Computed values

monoclinic HfO2 in No. 14, Ba-S pair (BaHf–SO), charge +2, on the O site with 3 Hf at 2.04 to 2.14 Å, atom: Ba with 9 O at 2.34 to 3.15 Å and 1 S at 3.14 Å, part of the defect by r2SCAN => Ba Bader charge q (ground state) 1.57 e